Relaxed structures from a DFT study of the etch step (*Ge)SiH2Cl + HF(g) → *GeH + SiH2ClF(g) (HF breaking the last Si-Ge back bond) on Ge(111), with one H on each top Ge atom

They can include metastable forms, forms that only their symmetry keeps from distorting, and reference structures, such as a clean host or a free molecule. Many lattices were held, and may come from another functional. Learned potentials proposed many of the starting structures, and made any amorphous part.

A slab (1 Cl, 1 F, 54 Ge, 20 H and 1 Si atoms), relaxed in r2SCAN+rVV10 with the first 27 atoms held:
77
Lattice="11.9997 0 0 -5.9999 10.3921 0 0 0 27.5" pbc="T T F"
H 0 0 6
H 4 0 6
H 8 0 6
H -2 3.464 6
H 2 3.464 6
H 6 3.464 6
H -4 6.928 6
H 0 6.928 6
H 4 6.928 6
Ge 0 0 7.541
Ge 4 0 7.541
Ge 8 0 7.541
Ge -2 3.464 7.541
Ge 2 3.464 7.541
Ge 6 3.464 7.541
Ge -4 6.928 7.541
Ge 0 6.928 7.541
Ge 4 6.928 7.541
Ge 0 2.309 8.358
Ge 4 2.309 8.358
Ge 8 2.309 8.358
Ge -2 5.773 8.358
Ge 2 5.773 8.358
Ge 6 5.773 8.358
Ge -4 9.237 8.358
Ge 0 9.237 8.358
Ge 4 9.237 8.358
Ge -0.002 2.31 10.791
Ge 4 2.311 10.795
Ge 7.998 2.311 10.795
Ge -2.001 5.773 10.795
Ge 2 5.777 10.8
Ge 6.001 5.769 10.797
Ge -3.998 9.239 10.79
Ge 0 9.24 10.798
Ge 3.995 9.237 10.797
Ge 2 1.154 11.605
Ge 6 1.156 11.617
Ge 10 1.155 11.608
Ge 0.001 4.617 11.609
Ge 4 4.618 11.622
Ge 8.003 4.618 11.624
Ge -1.999 8.083 11.609
Ge 1.998 8.084 11.632
Ge 6.002 8.082 11.599
Ge 2.003 1.15 14.044
Ge 9.996 1.155 14.049
Ge 6.006 8.085 14.039
Ge 6 1.153 14.061
Ge 0 4.617 14.05
Ge 3.998 4.609 14.069
Ge 8.004 4.617 14.069
Ge -1.997 8.084 14.051
Ge 1.99 8.091 14.086
Ge 0.001 0.002 14.83
Ge -1.993 3.459 14.848
Ge 1.993 3.453 14.845
Ge -3.995 6.93 14.84
Ge -0.011 6.917 14.85
Ge 4.005 6.929 14.839
Ge -2 10.39 14.844
Ge 8.004 0.012 14.864
Ge 6.004 3.461 14.854
H 8.022 0.046 16.406
H 1.989 3.424 16.392
H -1.982 3.453 16.397
H 6.005 3.459 16.404
H -3.992 6.943 16.39
H -0.056 6.889 16.394
H -5.988 10.388 16.38
H -2.006 10.387 16.392
Si 4.192 7.004 17.201
H 5.416 6.316 17.677
H 4.15 8.39 17.725
Cl 2.592 6.004 18.106
H 1.386 7.815 18.148
F 1.038 8.677 18.058

A slab (1 Cl, 1 F, 54 Ge, 20 H and 1 Si atoms), relaxed in r2SCAN+rVV10 with the first 27 atoms held:
77
Lattice="11.9997 0 0 -5.9999 10.3921 0 0 0 27.5" pbc="T T F"
H 0 0 6
H 4 0 6
H 8 0 6
H -2 3.464 6
H 2 3.464 6
H 6 3.464 6
H -4 6.928 6
H 0 6.928 6
H 4 6.928 6
Ge 0 0 7.541
Ge 4 0 7.541
Ge 8 0 7.541
Ge -2 3.464 7.541
Ge 2 3.464 7.541
Ge 6 3.464 7.541
Ge -4 6.928 7.541
Ge 0 6.928 7.541
Ge 4 6.928 7.541
Ge 0 2.309 8.358
Ge 4 2.309 8.358
Ge 8 2.309 8.358
Ge -2 5.773 8.358
Ge 2 5.773 8.358
Ge 6 5.773 8.358
Ge -4 9.237 8.358
Ge 0 9.237 8.358
Ge 4 9.237 8.358
Ge -0.002 2.31 10.793
Ge 3.999 2.312 10.797
Ge 8 2.309 10.795
Ge -2 5.771 10.794
Ge 2.002 5.769 10.8
Ge 5.997 5.766 10.801
Ge -3.999 9.234 10.789
Ge 0 9.236 10.794
Ge 3.999 9.236 10.795
Ge 1.999 1.15 11.601
Ge 6 1.153 11.608
Ge 10.001 1.153 11.613
Ge 0 4.617 11.617
Ge 3.999 4.616 11.642
Ge 8.003 4.617 11.618
Ge -2 8.08 11.608
Ge 2 8.079 11.616
Ge 6.002 8.079 11.605
Ge 1.999 1.146 14.038
Ge 5.998 1.146 14.049
Ge -2 8.079 14.049
Ge 6.004 8.082 14.045
Ge 10.002 1.153 14.056
Ge -0.003 4.621 14.061
Ge 3.999 4.612 14.097
Ge 8.005 4.615 14.06
Ge 1.994 8.079 14.062
Ge 1.986 3.445 14.841
Ge 6.014 3.449 14.845
Ge 4.007 6.938 14.835
Ge 8 6.925 14.841
Ge -5.997 10.387 14.838
Ge -2.003 10.387 14.832
Ge 2.002 10.39 14.839
Ge -1.996 3.46 14.851
Ge -0.007 6.928 14.854
H 7.998 0 16.389
H 1.948 3.37 16.388
H 6.052 3.423 16.394
H -1.991 3.456 16.401
H -0.031 6.943 16.399
H 7.991 6.925 16.392
H 4.051 6.992 16.379
H -5.987 10.384 16.388
H -2.002 10.387 16.382
H 4.089 4.487 17.424
F 1.978 5.772 17.772
Si 3.209 5.037 18.463
H 3.879 6.001 19.349
Cl 2.479 3.501 19.581

A slab (1 Cl, 1 F, 54 Ge, 20 H and 1 Si atoms), relaxed in r2SCAN+rVV10 with the first 27 atoms held:
77
Lattice="11.9997 0 0 -5.9999 10.3921 0 0 0 27.5" pbc="T T F"
H 0 0 6
H 4 0 6
H 8 0 6
H -2 3.464 6
H 2 3.464 6
H 6 3.464 6
H -4 6.928 6
H 0 6.928 6
H 4 6.928 6
Ge 0 0 7.541
Ge 4 0 7.541
Ge 8 0 7.541
Ge -2 3.464 7.541
Ge 2 3.464 7.541
Ge 6 3.464 7.541
Ge -4 6.928 7.541
Ge 0 6.928 7.541
Ge 4 6.928 7.541
Ge 0 2.309 8.358
Ge 4 2.309 8.358
Ge 8 2.309 8.358
Ge -2 5.773 8.358
Ge 2 5.773 8.358
Ge 6 5.773 8.358
Ge -4 9.237 8.358
Ge 0 9.237 8.358
Ge 4 9.237 8.358
Ge 0.002 2.312 10.795
Ge 3.998 2.314 10.796
Ge 7.998 2.306 10.791
Ge -2 5.771 10.794
Ge 2.002 5.774 10.795
Ge 6.002 5.777 10.799
Ge -4.002 9.242 10.798
Ge -0.001 9.236 10.789
Ge 4.008 9.237 10.796
Ge 2.002 1.159 11.62
Ge 5.998 1.151 11.604
Ge 10.001 1.155 11.606
Ge 0.004 4.62 11.615
Ge 4.003 4.621 11.621
Ge 8 4.615 11.607
Ge -1.999 8.082 11.607
Ge 2.004 8.085 11.597
Ge 6.006 8.081 11.635
Ge 5.996 1.147 14.043
Ge 10.004 1.153 14.044
Ge 8.002 4.615 14.046
Ge -1.997 8.084 14.047
Ge 2.001 8.085 14.037
Ge 2.003 1.152 14.064
Ge 0.003 4.617 14.059
Ge 4.005 4.608 14.07
Ge 6.017 8.091 14.086
Ge 8.003 0.002 14.828
Ge 6.013 3.449 14.841
Ge -1.999 3.46 14.835
Ge -3.979 6.915 14.848
Ge 0.004 6.929 14.833
Ge 4.004 6.928 14.835
Ge -0.001 0.014 14.86
Ge 2 3.46 14.855
Ge -1.996 10.386 14.851
H -0.017 0.045 16.403
H 6.026 3.415 16.389
H 2.001 3.457 16.406
H 10 3.456 16.385
H -3.927 6.886 16.392
H 0.008 6.94 16.384
H -1.983 10.382 16.399
H 2.001 10.389 16.379
Si 3.828 7.015 17.198
H 2.612 6.324 17.684
H 3.86 8.404 17.711
Cl 5.44 6.035 18.103
F -4.989 8.715 18.082
H 6.655 7.856 18.174

A slab (1 Cl, 1 F, 54 Ge, 20 H and 1 Si atoms), relaxed in r2SCAN+rVV10 with the first 27 atoms held:
77
Lattice="11.9997 0 0 -5.9999 10.3921 0 0 0 27.5" pbc="T T F"
H 0 0 6
H 4 0 6
H 8 0 6
H -2 3.464 6
H 2 3.464 6
H 6 3.464 6
H -4 6.928 6
H 0 6.928 6
H 4 6.928 6
Ge 0 0 7.541
Ge 4 0 7.541
Ge 8 0 7.541
Ge -2 3.464 7.541
Ge 2 3.464 7.541
Ge 6 3.464 7.541
Ge -4 6.928 7.541
Ge 0 6.928 7.541
Ge 4 6.928 7.541
Ge 0 2.309 8.358
Ge 4 2.309 8.358
Ge 8 2.309 8.358
Ge -2 5.773 8.358
Ge 2 5.773 8.358
Ge 6 5.773 8.358
Ge -4 9.237 8.358
Ge 0 9.237 8.358
Ge 4 9.237 8.358
Ge 0.001 2.314 10.796
Ge 4 2.316 10.797
Ge 7.995 2.302 10.79
Ge -1.997 5.771 10.795
Ge 2 5.778 10.799
Ge 5.998 5.772 10.795
Ge -3.999 9.243 10.791
Ge 0.003 9.239 10.797
Ge 3.999 9.236 10.795
Ge 2.003 1.158 11.61
Ge 5.997 1.154 11.621
Ge 9.999 1.154 11.605
Ge 0.005 4.621 11.622
Ge 3.998 4.623 11.627
Ge 8 4.612 11.598
Ge -1.998 8.083 11.606
Ge 2.002 8.084 11.625
Ge 6.006 8.083 11.606
Ge 2.003 1.157 14.05
Ge 9.998 1.151 14.044
Ge 8.004 4.592 14.037
Ge -1.98 8.091 14.048
Ge 6 8.095 14.049
Ge 5.997 1.151 14.066
Ge 0.007 4.617 14.068
Ge 3.999 4.623 14.077
Ge 2.006 8.084 14.072
Ge 0.001 0.015 14.838
Ge -1.992 3.455 14.84
Ge -3.986 6.911 14.781
Ge 3.996 0 14.856
Ge 8.004 0.003 14.854
Ge 2.002 3.455 14.859
Ge 6.003 3.462 14.855
Ge 0.004 6.925 14.856
Ge 4.013 6.934 14.865
H 8.049 6.824 16.346
H 8.014 0.01 16.404
H 11.977 0.033 16.382
H 1.999 3.415 16.404
H 6.026 3.466 16.405
H 9.992 3.453 16.389
H -0.021 6.94 16.403
H -2.002 10.382 16.404
Si 4.172 7.046 17.232
H -4.282 8.077 17.288
H 5.45 6.45 17.688
H 4.076 8.448 17.695
F -4.539 8.824 17.788
Cl 2.632 5.98 18.095

A slab (1 Cl, 1 F, 54 Ge, 20 H and 1 Si atoms), relaxed in r2SCAN+rVV10 with the first 27 atoms held:
77
Lattice="11.9997 0 0 -5.9999 10.3921 0 0 0 27.5" pbc="T T F"
H 0 0 6
H 4 0 6
H 8 0 6
H -2 3.464 6
H 2 3.464 6
H 6 3.464 6
H -4 6.928 6
H 0 6.928 6
H 4 6.928 6
Ge 0 0 7.541
Ge 4 0 7.541
Ge 8 0 7.541
Ge -2 3.464 7.541
Ge 2 3.464 7.541
Ge 6 3.464 7.541
Ge -4 6.928 7.541
Ge 0 6.928 7.541
Ge 4 6.928 7.541
Ge 0 2.309 8.358
Ge 4 2.309 8.358
Ge 8 2.309 8.358
Ge -2 5.773 8.358
Ge 2 5.773 8.358
Ge 6 5.773 8.358
Ge -4 9.237 8.358
Ge 0 9.237 8.358
Ge 4 9.237 8.358
Ge 0.003 2.307 10.79
Ge 4.001 2.313 10.801
Ge 7.998 2.307 10.794
Ge -2.002 5.773 10.794
Ge 2.001 5.772 10.796
Ge 5.997 5.773 10.797
Ge -3.998 9.24 10.797
Ge -0.007 9.24 10.793
Ge 4 9.235 10.793
Ge 2.002 1.156 11.617
Ge 6 1.153 11.621
Ge 10.003 1.153 11.603
Ge 0.001 4.614 11.602
Ge 4.001 4.622 11.634
Ge 7.998 4.616 11.609
Ge -2.001 8.081 11.619
Ge 1.995 8.084 11.599
Ge 6.002 8.082 11.614
Ge 10.001 1.152 14.041
Ge 0 4.607 14.04
Ge 1.992 8.084 14.039
Ge 5.999 1.149 14.065
Ge 2.006 1.151 14.06
Ge 4.002 4.609 14.088
Ge 7.998 4.616 14.051
Ge -2.004 8.084 14.065
Ge 6.003 8.086 14.059
Ge 0.001 0.006 14.843
Ge 8.01 -0.001 14.838
Ge 10 3.459 14.83
Ge -0.002 6.911 14.824
Ge 3.995 6.934 14.841
Ge 1.993 3.459 14.857
Ge 6.014 3.454 14.857
Ge 7.998 6.921 14.852
Ge -1.998 10.389 14.86
H 0 0.013 16.393
H 3.996 -0.001 16.407
H 8.054 0.001 16.386
H 6.046 3.433 16.402
H -1.99 3.455 16.38
H 1.978 3.461 16.407
H -0.006 6.86 16.373
H 7.992 6.914 16.402
Si 3.813 7.14 17.204
H 2.372 7.249 17.577
H 4.506 8.347 17.713
H 0.921 8.414 17.776
F 0.28 9.074 17.897
Cl 4.552 5.504 18.206

A slab (1 Cl, 1 F, 54 Ge, 20 H and 1 Si atoms), relaxed in r2SCAN+rVV10 with the first 27 atoms held:
77
Lattice="11.9997 0 0 -5.9999 10.3921 0 0 0 27.5" pbc="T T F"
H 0 0 6
H 4 0 6
H 8 0 6
H -2 3.464 6
H 2 3.464 6
H 6 3.464 6
H -4 6.928 6
H 0 6.928 6
H 4 6.928 6
Ge 0 0 7.541
Ge 4 0 7.541
Ge 8 0 7.541
Ge -2 3.464 7.541
Ge 2 3.464 7.541
Ge 6 3.464 7.541
Ge -4 6.928 7.541
Ge 0 6.928 7.541
Ge 4 6.928 7.541
Ge 0 2.309 8.358
Ge 4 2.309 8.358
Ge 8 2.309 8.358
Ge -2 5.773 8.358
Ge 2 5.773 8.358
Ge 6 5.773 8.358
Ge -4 9.237 8.358
Ge 0 9.237 8.358
Ge 4 9.237 8.358
Ge 0 2.312 10.796
Ge 3.999 2.313 10.797
Ge 7.998 2.303 10.791
Ge -1.995 5.77 10.794
Ge 2 5.774 10.8
Ge 5.997 5.771 10.796
Ge -4 9.239 10.791
Ge 0.004 9.239 10.795
Ge 3.999 9.236 10.796
Ge 2.002 1.154 11.609
Ge 5.999 1.154 11.618
Ge 10 1.153 11.61
Ge 0.004 4.618 11.626
Ge 3.999 4.62 11.629
Ge 8.001 4.613 11.599
Ge -1.998 8.083 11.601
Ge 2.003 8.081 11.623
Ge 6.004 8.081 11.61
Ge 2.002 1.153 14.048
Ge 10.002 1.152 14.05
Ge 8.001 4.593 14.039
Ge -1.981 8.089 14.042
Ge 6 1.149 14.062
Ge 0.004 4.617 14.072
Ge 3.999 4.621 14.078
Ge 2.006 8.081 14.071
Ge 5.998 8.093 14.057
Ge 0.003 0.012 14.846
Ge -1.996 3.457 14.847
Ge -3.984 6.911 14.78
Ge -2.002 10.39 14.849
Ge 8.006 0.001 14.851
Ge 2.001 3.453 14.855
Ge 6.002 3.459 14.854
Ge 0.002 6.926 14.856
Ge 4.011 6.931 14.873
H -3.933 6.825 16.346
H -0.015 0.034 16.389
H 8.01 0.008 16.401
H 2 3.414 16.401
H 6.027 3.461 16.404
H 9.992 3.458 16.397
H -0.035 6.947 16.402
H -1.999 10.377 16.397
Si 4.145 6.999 17.245
H -4.425 7.975 17.306
H 5.378 6.322 17.71
H 4.107 8.394 17.738
F -4.79 8.657 17.832
Cl 2.539 5.991 18.061
